{"compound": "orthorhombic Al2BiLaS6", "space_group": "Pmn2_1, no. 31", "method": "DFT-r2SCAN", "heat of formation [eV/atom]": -1.31}
{"compound": "triclinic B4GeO14SiSr4", "space_group": "P1, no. 1", "method": "r2SCAN, of the electrons alone, at long wavelengths", "birefringence δ": 0.038, "optical refractive index": 1.712}
{"compound": "tetragonal Ir2NiO6", "space_group": "P4_2/mnm, no. 136", "system": "gap: HSE06, wavelength: 193, period: 100, width: 30, height: 150", "method": "Meep, on r2SCAN", "wire-grid polarizer extinction ratio at 193 nm [dB]": 38.1, "transmittance of the wire-grid polariser at a wavelength of 193 nm [%]": 28}
{"compound": "orthorhombic CuMn2ReSi5", "space_group": "Imm2, no. 44", "method": "DFT-r2SCAN", "ρ [g/cm3]": 7.82, "energy above the convex hull of competing phases [meV/atom]": 75, "crystal binding energy relative to isolated atoms [eV/atom]": 4.80}
{"compound": "tetragonal AsMn3", "space_group": "I-4, no. 82", "method": "DFT-r2SCAN", "maximum local magnetic moment [μB]": 3.68, "spontaneous magnetization [T]": 0.00, "absolute spin polarisation at the Fermi level [%]": 0.00, "energetic preference for ferromagnetism over the lowest-lying alternative ordering [meV per magnetic atom]": -85}
{"compound": "PdSiSe3", "space_group": "C2/m", "system": "(401) surface", "method": "r2SCAN+rVV10", "surface energy σ [J/m2]": 0.19}
{"compound": "rhombohedral Be2CoCuO4", "space_group": "R3m, no. 160", "method": "r2SCAN+U", "heat of formation [eV/atom]": -2.04}
{"compound": "LiMg2Sc2AsS4", "space_group": "C2/m", "method": "r2SCAN+rVV10", "atomic volume [Å^3/atom]": 18.4}
{"compound": "trigonal BBe4N2", "space_group": "P-3m1, no. 164", "method": "DFT-r2SCAN", "heat of formation [eV/atom]": -0.67}
{"compound": "orthorhombic BrCaI3NaRb", "space_group": "Pnma, no. 62", "method": "DFT-r2SCAN", "K_0 [GPa]": 13}
{"compound": "tetragonal C2CoSc", "space_group": "P4/nmm, no. 129", "method": "DFT-r2SCAN", "α_V/3 at 300 K (r2SCAN, full QHA) [×10⁻⁶ K⁻¹]": 7.5, "percentage of the positive CTE contribution offset by negative-Grüneisen modes at 300 K (r2SCAN) [%]": 0.00}
{"compound": "SrMn(CO3)2", "space_group": "R-3c", "method": "HSE06, on the structure from r2SCAN+U", "electronic dielectric constant": 2.73}
{"compound": "orthorhombic BaI2O6", "space_group": "Pbcn, no. 60", "method": "r2SCAN+rVV10", "rigidity modulus [GPa]": 25, "Young modulus [GPa]": 62}
{"compound": "MgAlSiAs3", "space_group": "C2221", "method": "DFT-r2SCAN", "K_0 [GPa]": 69}
{"compound": "orthorhombic CdCuGaHg2Te5", "space_group": "C222_1, no. 20", "method": "r2SCAN+rVV10", "K_0 [GPa]": 48}
{"compound": "triclinic O5VW", "space_group": "P-1, no. 2", "method": "r2SCAN+U, with HSE06's ε∞", "static dielectric constant ε_0": 18.6}
{"compound": "monoclinic HfNa2NiO4", "space_group": "P2/m, no. 10", "method": "DFT-r2SCAN", "total magnetic moment per atom [μB per atom]": 0.00}
{"compound": "ReTcB4", "space_group": "Pmma", "system": "(001) surface", "method": "DFT-r2SCAN", "workfunction [eV]": 4.50}
{"compound": "monoclinic S3Ta", "space_group": "P2_1/m, no. 11", "method": "r2SCAN+rVV10", "heat of formation [eV/atom]": -0.92}
{"compound": "CaY2Au6", "space_group": "I4/mmm", "method": "DFT-r2SCAN", "total magnetic moment per atom [μB per atom]": 0.00}
{"compound": "rhombohedral BrINa4Sb2Sn2", "space_group": "R3m, no. 160", "system": "temperature: 600, bands: hse06, carriers: electrons, doping: 19", "method": "phonons at Γ and the response to a field (r2SCAN+rVV10)", "static dielectric constant ε_s (AMSET input)": 12.5, "effective polar optical phonon energy [meV]": 19}
{"compound": "YTaNb2O6", "space_group": "Cmcm", "method": "DFT-r2SCAN", "total magnetic moment per atom [μB per atom]": 0.00}
{"compound": "orthorhombic Rh2Si", "space_group": "Pnma, no. 62", "method": "DFT-r2SCAN", "heat of formation [eV/atom]": -0.74}
{"compound": "perovskite MnO3Sn", "space_group": "Pnma, no. 62", "method": "r2SCAN+U", "total magnetic moment per atom [μB per atom]": 0.00}
{"compound": "rhombohedral Cu7Ge7Li22Te4", "space_group": "R3m, no. 160", "method": "r2SCAN+rVV10", "heat of formation [eV/atom]": -0.54}
{"compound": "trigonal Ca3Mg3Na3PSb2Te3", "space_group": "P31m, no. 157", "method": "DFT-r2SCAN", "ρ [g/cm3]": 3.56, "crystal binding energy relative to isolated atoms [eV/atom]": 3.10}
{"compound": "orthorhombic OPb", "space_group": "Ibam, no. 72", "method": "DFT-r2SCAN", "heat of formation [eV/atom]": -1.23, "observed": "OPb (phase not stated): formation enthalpy = -217.32 kJ/mol (298.15 K)"}
{"compound": "cubic Ba3Mo4O12", "space_group": "Im-3m, no. 229", "method": "r2SCAN+rVV10", "total magnetic moment per atom [μB per atom]": 0.00}
{"compound": "Mn6Al5Si6", "space_group": "I4/mmm", "method": "r2SCAN+rVV10", "ρ [g/cm3]": 5.26, "energy above the convex hull of competing phases [meV/atom]": 23, "crystal binding energy relative to isolated atoms [eV/atom]": 4.35, "DOS at the Fermi level [per eV per atom]": 0.23}
{"compound": "tetragonal BaLi2Mg4", "space_group": "I4/mmm, no. 139", "method": "DFT-r2SCAN", "atomic volume [Å^3/atom]": 27.7}
{"compound": "cubic Ge3Nb12Sb(100) surface", "space_group": "Fm-3, no. 202", "method": "DFT-r2SCAN", "surface energy σ [J/m2]": 2.18}
{"compound": "TeS2O8", "space_group": "P-1", "method": "r2SCAN+rVV10", "calculated VBM–CBM gap [eV]": 4.45}